Computed values

Compound & Case & Method & Remark & 0 K thermochemical threshold energy [eV] \\
\hline
dissociative electron attachment to gas-phase AsCl$_2$Br yielding Br⁻ and AsCl$_2$ & - & CCSD(T)//ωB97X-D3(BJ) & not checked against measurements & -0.73 \\
the gas-phase dissociative ionization e⁻ + Ge(GeH3)Cl3 → GeCl3⁺ + GeH3 + 2 e⁻ & - & B2GP-PLYP-D3(BJ)//ωB97X-D3(BJ) & not checked against measurements & 11.42 \\
dissociative electron attachment to gas-phase WCl$_2$(NH$_2$) yielding Cl⁻ and WCl(NH$_2$) & - & CCSD(T)//ωB97X-D3(BJ) & not checked against measurements; a ground state's spin is unsure & 1.02 \\
dissociative electron attachment to gas-phase SiOCl$_2$ yielding Cl⁻ and SiOCl & - & ωB97M-V//ωB97X-D3(BJ) & not checked against measurements & 0.76 \\
gas-phase dissociative electron attachment e⁻ + TiCpMe → TiMe⁻ + Cp & - & r²SCAN-D4//ωB97X-D3(BJ) & not checked against measurements & 3.56 \\
gas-phase dissociative electron attachment e⁻ + Cu(NH2)(acac) → Cu(NH2)⁻ + acac & acac: acetylacetonato & ωB97M-V//ωB97X-D3(BJ) & not checked against measurements & 2.56 \\
reaction NiOBr(g) + e⁻ → NiBr⁻(g) + O(g) & - & PBE0-D3(BJ)//ωB97X-D3(BJ) & not checked against measurements; a ground state's spin is unsure & 1.95 \\
the gas-phase dissociative ionization e⁻ + WClBr2 → WClBr⁺ + Br + 2 e⁻ & - & PBE0-D3(BJ)//ωB97X-D3(BJ) & not checked against measurements & 11.75 \\